DFT results

r2SCAN+rVV10 gives a neutral vacancy on the S sublattice (V(S)) in β-germanium(IV) sulfide [P21/c, monoclinic] (Wyckoff position 4e at (0.33, 0.24, 0.86), S-rich limit) a formation energy E_f of 1.39 eV.

r2SCAN+U gives a neutral vacancy on the vanadium sublattice (v(V)) in tantalum vanadium oxide TaVO4 [I41md, tetragonal] (V-rich) a formation energy E_f of 5.60 eV.

r2SCAN+rVV10 predicts that a neutral vacancy on the Bi sublattice (V(Bi)) in IrBi2 intermetallic [P21/c, monoclinic] (Wyckoff position 4e at (0.35, 0.14, 0.62), Bi-rich limit) has a formation energy E_f of 3.26 eV.

r2SCAN+rVV10 predicts that a neutral vacancy on the Y sublattice (V(Y)) in yttrium aluminum carbide YAlC [Cmcm, orthorhombic] (Y-rich) has a formation energy E_f of 4.86 eV.

r2SCAN gives a neutral N vacancy in Ta6C3N [R3] (N-rich) a formation energy E_f of 2.53 eV.

r2SCAN gives a neutral Cu vacancy in Cu2MgO3 [Pmmn] (Cu-rich) a formation energy E_f of 1.96 eV.

r2SCAN gives a neutral N vacancy in InGa3N4 [P-43m] (N-rich) a formation energy E_f of 2.22 eV.

r2SCAN+U predicts that a neutral vacancy on the Cr sublattice (V(Cr)) in chromium(II,III) fluoride [C2/c, monoclinic] (4c site (0.25, 0.25, 0), under Cr-rich conditions) has a formation energy E_f of 2.95 eV.

r2SCAN predicts that a neutral La vacancy in La3YO6 [Ia-3] (La-rich) has a formation energy E_f of 12.58 eV.

r2SCAN gives a neutral As vacancy in InAl3As4 [P-43m] (As-rich) a formation energy E_f of 3.97 eV.

r2SCAN predicts that a neutral vacancy on the La sublattice (V(La)) in LaZnSbO [P4/nmm, tetragonal] (La-rich) has a formation energy E_f of 6.12 eV.

r2SCAN+rVV10 gives a neutral vacancy on the O sublattice (V(O)) in Bi2OS2 [P4/nmm, tetragonal] (O-rich) a formation energy E_f of 3.63 eV.

r2SCAN gives a neutral vacancy on the S sublattice (V(S)) in tetragonal indium sulphide (Wyckoff position 16h (0, 0.01, 0.75), in the S-rich limit) a formation energy E_f of 2.07 eV.

r2SCAN predicts that a neutral vacancy on the W sublattice (V(W)) in tungsten arsenide W2As3 [C2/m, monoclinic] (Wyckoff 4i, x = 0.25, y = 0, z = 0.13, tungsten-rich growth) has a formation energy E_f of 1.75 eV.

r2SCAN+rVV10 gives a neutral vacancy on the Te sublattice (V(Te)) in Mg5TeSe4 [I-4m2, tetragonal] (Te-rich) a formation energy E_f of 3.59 eV.

r2SCAN predicts that a neutral vacancy on the Mn sublattice (V(Mn)) in Nb8Mn intermetallic [I4/mmm, tetragonal] (Mn-rich) has a formation energy E_f of 2.07 eV.